Calculated properties

| formula | system | functional | remark | E<sub>seg</sub> relative to a substitutional site in bulk RuAl (negative if bound) [eV] |
|---|---|---|---|---|
| Ni substituting for Ru at the Σ5 (210)[001] symmetric tilt grain boundary in CsCl-type RuAl | substituting on the most open Ru site, one solute atom per 1.19 nm² | DFT-r2SCAN | not checked against measurements | 0.35 |
| RuAl(110)/SiO<sub>2</sub>(0001) coincidence interface (α-quartz, O-terminated), Al on Ru site | most open Ru site occupied by an antisite, 1 antisite/1.26 nm², supercell of 10:6 surface cells, relative rotation 0°, strain in SiO<sub>2</sub> 1.1% and -1% | DFT-r2SCAN | not checked against measurements; an idealized interface, with no sites tried inside the SiO2; the partner has distorted; the host has moments that may be an artifact; the interface was relaxed in a higher electronic state | -2.06 |